Compound & Space group & System & Theory & Remark & Si-29 contact hyperfine constant [MHz] & Silicon-29 dipolar hyperfine coupling constant (A∥ − A_iso)/2 [MHz] \\
\hline
diamond cubic Si & Fd-3m & interstitial Co, charge 0, spin 1/2, about D3d symmetry, nucleus: Si with 4 Si at 2.36 to 2.37 Å, 3.52 Å from the atom with the most spin, mean of 2 alike & HSE06 & not HSE06's ground state; the isotropic part lacks core polarization & -8.79 & -0.41 \\
4H-SiC & P63mc & P on C's site next to interstitial O, 4H polytype, charge 0, spin 1/2, on the quasi-cubic site of C, about C1 symmetry, nucleus: Si with 4 C at 1.88 to 1.90 Å, 2.69 Å from the atom with the most spin & DD-PBE0 on HSE06 geometries & this charge is never the stable one; probably depends on the cell's size; sensitive to the k-mesh; rough, as it's sensitive to the k-mesh; the isotropic part lacks core polarization & -28.9 & -1.42 \\